First-principles data

At the RPBE//r2SCAN+rVV10 level, the reaction O(surface) + Cl2(g) → 2 Cl(surface) + 1/2 O2(g) on initially bare wurtzite ZnO(10-10) after O → 2 Cl substitution of 1.5 O per nm² (surface area of 1.34 nm² per cell) (remark: not checked against measurements) shows a mean reaction energy (from zero up to this coverage) of -1.27 eV.
According to DLPNO-CCSD(T)/CBS//B3LYP-D4 plus ωB97M-V/SMD solvation, F⁻-mediated aqueous Si–N bond hydrolysis in the SiF3-NHSiH3 cluster model of SiN_x (3 additional explicit water molecules, 1 M etchant, associative mechanism) (remark: this method missed its lab check) has a Gibbs energy of the product complex relative to the separated reactants (25 °C) of -25.1 kJ/mol.
According to HSE06-D3(BJ)//r2SCAN+rVV10 with a CCSD(T) cluster correction, the reaction BCl3(g) + H* → BCl2* + HCl(g) (exchange with a surface group; the two bonds swap partners) at a surface Si atom on (111)-oriented Si surface capped with H atoms (in-plane supercell area of 1.15 nm²) (remark: not checked against measurements) has an activation barrier (from the adsorbed state) of 1.84 eV, a transition-state energy (relative to the separated reactants) of 1.53 eV, a reverse barrier (from the adsorbed products) of 1.19 eV and an overall barrier (largest rise from any state to a later one, desorption included) of 1.84 eV.
According to HSE06, the point defect W_i in As2Se3 (space group No. 12) (remark: a lower state may be missing; spin-orbit coupling matters here, and is left out; less sure for a partly filled d or f shell; a charge may not be stable; this method missed its lab check) has a transition level above valence band (0/-2) of 0.98 eV and a transition level below conduction band (0/-2) of 0.04 eV.